DFT results

SCAN predicts that the scandium hafnium nitride ScHfN2 (P6_3/mmc, no. 194) (remark: doubtful: it includes the strain energy of another functional's geometry) has an energy relative to the P4/mmm structure of 85.88 meV/atom. HSEsol predicts that NiAu3 (I4/mmm) (remark: doubtful: it includes the strain energy of another functional's geometry) has an energy relative to the P4/mmm structure of 38.29 meV/atom. DFT (PBEsol) predicts that TaNbMo2 intermetallic (F-43m, no. 216) has an energy relative to the P4/mmm structure of 68.16 meV/atom, a Poisson's ratio (Hill average) of 0.350, a longitudinal speed of sound in a polycrystal of 5.406 km/s, a transverse speed of sound in a polycrystal of 2.599 km/s and an elastic Debye temperature of 343.2 K. HSE06 hybrid DFT predicts that Ta3Ru intermetallic (Fm-3m, no. 225) (remark: doubtful: it includes the strain energy of another functional's geometry) has an energy relative to the P4/mmm structure of 112.0 meV/atom.